DFT results

Formula	Space group	System	Method	Computed band-gap energy [eV]	lab value
L12 Pd3Ti	-	(111) biaxial strain, ε = +0.75%	HISS	0.00	-
arsenic trisulfide	Pnma	-	vdW-DF2	1.07	As2S3 (amorphous, glass): band gap = 2.4 eV (approximate value)
ZnLaPO	R-3m	uniaxially strained by -4.5% along [11-20], zero transverse strain	HSE	1.78	unstrained ZnLaPO (phase not stated): optical gap = 1.7 eV (direct allowed; weak absorption tail below 3 eV, assigned with bulk data and calculations, optical absorption)
Ga3NO3	R-3m	on the lattice of Al3NO3	optB86b-vdW	2.75	-